CaSO4 in F-43m, -2% uniaxial strain along [111] by DFT (r2SCAN) -> calculated band gap 5.7 eV
NaBi2 in Fd-3m by DFT (LDA) (remark: doubtful) -> density of states within about 0.2 eV of the Fermi level 0.629 states/eV per atom
WTiC in P3m1, +2% (101̄0) biaxial strain by SevenNet-0 (machine-learned potential) -> energy relative to the unstrained cell 12.63 meV/atom, mean in-plane stress, positive in tension 7.670 GPa
ZrLi₈O₆ in R3̄, at 9 GPa by HSE06@PBE -> calculated smallest direct gap 7.432 eV
Sc3InN4 in R-3m, -4.5% uniaxial strain along [0001] by DFT-PBEsol -> lattice constant a 3.239 Å, lattice constant c 29.70 Å, density 5.643 g/cm³, mean distance to the nearest neighbour 2.229 Å, shortest distance from N to its first shell of neighbours 2.209 Å, longest distance from N to its first shell of neighbours 2.284 Å
Al₃PAs₂ in P3m1 by DFT-PBEsol -> formation energy -0.5 eV per atom
TbTe₂ in P4/nmm, +0.75% (001) biaxial strain by SevenNet-0 (machine-learned potential) -> energy relative to the unstrained cell 0.678 meV/atom, mean in-plane stress, positive in tension 0.480 GPa
AlGa₂InSb₄ in Cm, at 1.5 GPa by DFT-PBE -> calculated band gap 0.0 eV